[PBEsol] ZrO2 in the tetragonal P42/nmc structure with S substituted on 1.56% of the anion sites, Zr32O63S cell at its equilibrium lattice parameters (remark: the same calculation in r2SCAN+rVV10 missed its lab check): total energy difference with respect to the polar Pca2_1 polymorph = 39.1 meV per formula unit
[r2SCAN on r2SCAN+rVV10 geometries] hydroxyl-covered wurtzite-type ZnO(0001) bearing 5.6 bridge-bonded OH groups per square nanometer, C atom (in C8H24N4Ta; bonded to 3 H and N; one of 8 alike) of the adsorbed product of the step O-H* + Ta(NMe2)5 → O-Ta(NMe2)4* + HNMe2, adsorption density 0.92 nm⁻² (remark: the slab has an unscreened polarization field; the product may have lower forms): net Bader charge of the carbon atom in the ground state = 0.42 e, Bader charge on core-ionised C, counting the hole's positive charge = -0.74 e, Bader electron gain ΔN of the adsorbate in response to core ionization (overestimates the transferred charge) = 0.14, range of initial-state C 1s core-level shifts among like atoms (max − min) = 0.47 eV
[PBE0-D3(BJ)//ωB97X-D3(BJ)] the gas-phase abstraction Nb(CH3)3Cl2 + Cl → Nb(CH2)(CH3)2Cl2 + HCl (remark: the same calculation in ωB97M-V missed its lab check on transition metals' reaction enthalpies; a species has a lower, rearranged form): ΔH of reaction at 298 K = -31.9 kJ/mol
[r2SCAN+rVV10] rock-salt MgO with 4 Be for Mg in 16 formula units, one quasi-random cell, (001) film clamped to the lattice of NbN, space group P1, pseudocubic axes a ≤ b (remark: not checked against measurements; the rock-salt cell is far from its ideal form; includes local shifts around the defects): avg. Mg polar shift ∥ a = 0.054 angstrom, avg. Mg polar shift ∥ b = 0.044 angstrom, mean polar off-centring of magnesium along the c axis = 0.059 angstrom